| crystal | symmetry | system | functional | largest displacement magnitude among host-lattice atoms [Å] |
|---|---|---|---|---|
| triclinic RbMnI₃ | No. 2 | neutral lithium interstitial defect (Liᵢ), supercell of 30 atoms | DFT (PBEsol) | 0.794 |
| trigonal Ni₆AuAg₃In₂ | No. 156 | neutral gold self-interstitial (Auᵢ), supercell of 36 atoms | DFT (r2SCAN) | 0.620 |
| cubic BaPdSn | No. 198 | neutral tin self-interstitial (Snᵢ), supercell of 24 atoms | DFT (r2SCAN) | 2.479 |
| cubic CuCr₂O₄ | No. 227 | neutral hydrogen interstitial defect (Hᵢ), supercell of 28 atoms | DFT (r2SCAN) | 0.771 |
| Nb4WCr3N4 | P4mm | neutral Cr vacancy (site 3 of 3), 48-atom cell | DFT (r2SCAN) | 0.055 |
| tetragonal Ba₂CuGa₃Ge₄ | No. 115 | neutral hydrogen interstitial defect (Hᵢ), supercell of 30 atoms | DFT (r2SCAN) | 0.412 |
| orthorhombic CaAg₄P₂ | No. 65 | neutral calcium self-interstitial (Caᵢ), supercell of 35 atoms | DFT (PBEsol) | 1.108 |
| tetragonal Ta₈W | No. 139 | neutral nitrogen interstitial defect (Nᵢ), supercell of 27 atoms | DFT (r2SCAN) | 0.365 |